According to one-shot HSE06 on r2SCAN+rVV10 orbitals and geometries, the 6-cation-layer unsupported (112) slab of anatase TiO2 (space group I41/amd) (1 × 3 O removed and 1 × 2 N added per 29 Å² of each surface) (remark: not checked against measurements; these methods wrongly put other TiO2 phases below rutile) has an energy relative to the bulk rutile (P42/mnm) phase and free NH3 and H2O at 0 K of 1001.8 meV per cation and an E_rel of the parent bulk (ref. bulk rutile, P42/mnm) of -90.5 meV per cation.